Computed values

ScIrH3 (Cmcm) / DFT-r2SCAN / ħω_p (intraband, unscreened): 4.16 eV / lowest principal unscreened plasma frequency: 1.01 eV / lowest plasmon excitation energy: 9.29 eV / percentage of solar radiation absorbed by an opaque slab: 55 % / visible transmittance T_vis at a film thickness of 10 nm: 49 % / width of the energy range where the principal components of Re ε differ in sign: 1.46 eV
Ag4Ga3 (R-3, #148) / DFT-r2SCAN / ħω_p (intraband, unscreened): 5.22 eV / lowest principal unscreened plasma frequency: 5.01 eV / lowest plasmon excitation energy: 10.43 eV / plasmonic quality factor −ε1/ε2 at 633 nm: 1.0 / percentage of solar radiation absorbed by an opaque slab: 22 % / visible transmittance T_vis at a film thickness of 10 nm: 18 %